Calculated properties

vacant O site near the interface of orthorhombic-phase Hf₀.₅Zr₀.₅O₂(100) on amorphous Al₂O₃, interface 1 + 3.3 Å into o-Hf₀.₅Zr₀.₅O₂, 1 hafnium + 2 zirconium neighbours by HSE06 (remark: one site in one model; shallow levels aren't counted) => stable charge with the Fermi level at the VBM of orthorhombic Hf0.5Zr0.5O2 2 e, stable charge with the Fermi level at the CBM of orthorhombic Hf0.5Zr0.5O2 -2 e